Q: What does PBEsol give for zirconium on the yttrium site in trigonal Sc₂Y (P-3m1, trigonal) (1 in 9)?
A: The substitution energy is 0.01 eV.

Q: What does PBEsol give for gold on the silicon site in orthorhombic ZnSiN₂ (1 in 8)?
A: The substitution energy is 9.51 eV.